{"compound": "silver mercury gallium telluride (AgHg₂GaTe₄)", "space_group": "I4̄2m, tetragonal", "system": "+2.4% biaxial strain in the (001) plane, other dimensions held", "method": "PBEsol", "lowest optical-branch frequency at the BZ center (negative for an imaginary mode) [cm-1]": 29.10}
{"compound": "Li₅PS", "space_group": "P4/mmm, tetragonal", "method": "r2SCAN", "calculated smallest valence-to-conduction band gap at the same k-point [eV]": 2.556}
{"compound": "potassium lead antimonide (KPbSb)", "space_group": "P4/nmm, tetragonal", "method": "PET-OMAD-S (machine-learned potential)", "elastic constant C44 [GPa]": 4.61, "Poisson's ratio (Hill)": 0.407}
{"compound": "Sn₃CSi₂", "space_group": "Imm2, orthorhombic", "method": "r2SCAN", "crystal density [g cm⁻³]": 4.823, "mean nearest-neighbour distance [Å]": 2.323, "lattice parameter along the a axis [Å]": 3.155, "length of lattice vector b [Å]": 3.889, "lattice parameter c [Å]": 23.82, "average distance from the C site to its 4 nearest neighbors [Å]": 2.117}
{"compound": "CsPSO₂", "space_group": "Immm, orthorhombic", "method": "MACE-MPA-0+D3(BJ) (machine-learned potential)", "highest zone-center phonon frequency of the computed cell [cm-1]": 1157}
{"compound": "strontium calcium magnesium arsenide (SrCaMgAs₂)", "space_group": "Cmc2₁, orthorhombic", "method": "HISS", "calculated band-gap energy [eV]": 1.9}
{"compound": "W-Ta-Al compound WTaAl₂", "space_group": "Cmmm, orthorhombic", "method": "BEEF-vdW", "average DOS within approximately ±0.2 eV of the Fermi level [states/eV per atom]": 0.608, "average band velocity magnitude at EF [10⁵ m/s]": 5.420, "Drude plasma energy ħω_p averaged over directions [eV]": 6.264, "direction-averaged resistivity scaling figure of merit (ρ0λ) [10⁻¹⁶ Ω m²]": 8.419}
{"compound": "Ge₂LaNbO₆", "space_group": "R3, rhombohedral", "method": "vdW-DF-C09", "harmonic mean of the directional hole effective masses [mₑ]": 1.960}